Compound & Symmetry & Theory & E_f [eV/atom] & observed \\
\hline
LiPbSeBr & P4/nmm & optB86b-vdW & -0.99 & - \\
PdTe5Se3 & P3m1 & r2SCAN+rVV10 & -0.10 & - \\
indium bismuthide (InBi) & P4/nmm & r2SCAN+rVV10 & -0.03 & - \\
Cs3Pb2F7 & C2/c & r²SCAN & -2.73 & - \\
RaV2N4 & I4/mmm & r²SCAN & -1.08 & - \\
TaReTcSb & P4/nmm & r2SCAN+rVV10 & -0.08 & - \\
MgIn2Te3 & Immm & r2SCAN+rVV10 & -0.57 & - \\
metaboric acid (HBO2) & P212121 & r²SCAN & -1.98 & HBO2 (orthorhombic, Pnma): formation enthalpy = -788.76 kJ/mol (298 K) \\
Li2CaF4 & I4/mmm & r²SCAN & -3.57 & - \\
silver hydrosulfide (AgSH) & R3m & r2SCAN+rVV10 & -0.11 & - \\
RbNbO3 & R3m & GGA-PBEsol & -2.53 & - \\
AgCd2InSe4 & Pmn21 & r2SCAN+rVV10 & -0.61 & - \\
ScZrH6 & Pm-3 & r²SCAN & -0.47 & - \\
LaRu2Ga2H & P4/mmm & r²SCAN & -0.47 & - \\
Pb2LuSbO6 & P21/c & r²SCAN & -2.06 & - \\
ThNi2P2 & Pnma & r²SCAN & -1.12 & - \\
LiZnI7 & P1 & r²SCAN & -0.52 & - \\
BaPt & Cmcm & r2SCAN+rVV10 & -0.81 & - \\
palladium hydride (PdH) & P63mc & r²SCAN & -0.06 & - \\
PdPb & P63/mmc & GGA-PBEsol & -0.24 & - \\
Li2CaSc3Al4 & P4/mmm & r²SCAN & -0.25 & - \\
strontium hydride chloride (SrHCl) & P4/nmm & r²SCAN & -1.82 & - \\
Ca4PBr5 & C2/m & r2SCAN+rVV10 & -2.12 & - \\
Tl3POS3 & R3m & r2SCAN+rVV10 & -0.74 & - \\